amorphous In-Zn oxide (In:Zn = 1:5), Zn atom (bonded to 5 O; to 4 O without the defect; 3.23 Å from the defect) at an O vacancy (charge +2; the missing O was bonded to 3 In; nearest metals In at 2.1 Å, In at 2.3 Å, In at 2.9 Å, Zn at 2.9 Å and Zn at 3.1 Å); r²SCAN (remark: not checked against measurements; a learned potential made the glass; includes a lasting rearrangement of the glass; without the cell's charged background, about 0.2 eV higher per unit of positive charge; with the core hole its sign may differ); initial-state Zn 1s binding-energy shift (relative to its element's mean in the defect-free film) -0.27 eV; initial-state Zn 1s binding-energy shift (relative to the same atom without the defect) -0.38 eV